Calculated properties

When an alpha-Fe6Ga5(100) slab is calculated with r2SCAN meta-GGA, the E_surf is 1.71 J m-2.

We ran r2SCAN meta-GGA on TcIrAl3 [Cmcm] and found that its calculated band gap is 0.00 eV.